DFT results

bare (110) face of molybdenum, MoO2Cl2 adsorbed on a full inhibitor layer of butylamine (bound by BuNH2 → C4H10N* + ½ H2; 5.9 per nm²), less one molecule per cell,, cell footprint 1.54 nm² | transition-state theory on optB88-vdW//r2SCAN+rVV10 (remark: not checked against measurements; it binds more strongly between the inhibitors; the adsorbed precursor is ionized, so this holds only at about one per cell; with estimated vibrations) | Arrhenius activation energy of molecular desorption at 400 °C: 0.88 eV | decadic logarithm of the molecular desorption rate constant in s⁻¹ at 250 °C: 7.9 | decadic logarithm of the molecular desorption rate constant in s⁻¹ at 400 °C: 9.8 | decadic logarithm of the molecular desorption rate constant in s⁻¹ at 550 °C: 11.0
bare (110) face of tungsten, (cyclopentadienyl)tris(dimethylamido)hafnium adsorbed on a full inhibitor layer of butanethiol (bound by BuSH → C4H9* + S* + ½ H2; 2.7 per nm²), cell footprint 1.48 nm² | transition-state theory on optB88-vdW//r2SCAN+rVV10 (remark: not checked against measurements; with estimated vibrations) | Arrhenius activation energy of molecular desorption at 250 °C: 1.02 eV | decadic logarithm of the molecular desorption rate constant in s⁻¹ at 150 °C: 6.9 | decadic logarithm of the molecular desorption rate constant in s⁻¹ at 250 °C: 9.3 | decadic logarithm of the molecular desorption rate constant in s⁻¹ at 350 °C: 10.8